First-principles data

| formula | case | theory | remark | result |
|---|---|---|---|---|
| pristine Mo(110) | S atom (in C4H4S; bonded to C, and to 2 Mo of the surface) of reacted thiophene (rearranged), surface coverage 0.89 nm⁻² | r²SCAN+rVV10 | other products may be lower | bond length S-C 1.79 Å; shortest bond length S-Mo (to the surface) 2.39 Å; longest bond length S-Mo (to the surface) 2.45 Å; height above the adsorbate-free surface's top heavy atom 2.0 Å |
| pristine Ru(0001) | S atom (in C4H9S; bonded to C, and to 3 Ru of the surface) of reacted BuSH (split into C4H9S (on Ru) and H (on Ru)), surface coverage 0.99 nm⁻² | r²SCAN+rVV10 | other products may be lower | bond length S-C 1.84 Å; shortest bond length S-Ru (to the surface) 2.28 Å; longest bond length S-Ru (to the surface) 2.31 Å; height above the adsorbate-free surface's top heavy atom 1.7 Å |
| pristine am-InGaZnO4 surface | S atom (in C2H5S; bonded to C, and to 2 Zn of the surface) of reacted EtSH (split into C2H5S (on Zn) and H (on O)), surface coverage 0.86 nm⁻² | r²SCAN+rVV10 | one small patch, and a learned potential made the glass; other products may be lower | bond length S-C 1.85 Å; shortest bond length S-Zn (to the surface) 2.31 Å; longest bond length S-Zn (to the surface) 2.39 Å; height above the adsorbate-free surface's top heavy atom 0.5 Å |
| p(2×2)-O/Ir(111) (0.25 ML, fcc hollow) | S atom (bonded to C, and to Ir of the surface) of intact adsorbed COS, surface coverage 0.98 nm⁻² | r²SCAN+rVV10 | at best metastable, as a reacted form is lower | bond length S-C 1.77 Å; bond length S-Ir (to the surface) 2.29 Å; height above the adsorbate-free surface's top heavy atom 1.1 Å |